| Crystal | Symmetry | System | Functional | Result |
|---|---|---|---|---|
| tetragonal MgO3Zn2 | I4/mmm | -1.5% uniaxial strain along [001] | MS2 | strain energy E_s 1.171 meV per atom; uniaxial stress (+ tensile, − compressive) -2.905 GPa |
| calcite CaCO3 | R-3c | +1.6% biaxial strain in the (0001) plane | PW91 | strain energy E_s 2.540 meV per atom; average in-plane stress (tensile positive) 2.003 GPa |
| tetragonal ordered Mg0.5Hg0.5S | P-4m2 | -3% uniaxial strain along [001], other dimensions held | PET-MAD-S 1.6+D3(BJ) (machine-learned potential) | strain energy E_s 4.382 meV per atom; uniaxial stress (+ tensile, − compressive) -1.982 GPa |
| trigonal AlN3Sc2 | P-3m1 | +2% biaxial strain in the (10-10) plane | PET-OMat-S (machine-learned potential) | strain energy E_s 10.97 meV per atom; average in-plane stress (tensile positive) 8.021 GPa |
| matlockite-type CaClF | - | +3% biaxial strain in the (001) plane, other dimensions held | PBEsol | strain energy E_s 11.08 meV per atom; average in-plane stress (tensile positive) 3.675 GPa |
| B3 BeTe | - | +1.2% biaxial strain in the (110) plane | GFN1-xTB (tight binding) | strain energy E_s 3.793 meV per atom; average in-plane stress (tensile positive) 2.332 GPa |
| rocksalt PbSe | - | -0.8% biaxial strain in the (001) plane | LDA | strain energy E_s 1.685 meV per atom; average in-plane stress (tensile positive) -1.295 GPa |
| alpha-GeTe | R3m | -2% uniaxial strain along [1-100] | r2SCAN | strain energy E_s 2.414 meV per atom; uniaxial stress (+ tensile, − compressive) -1.361 GPa |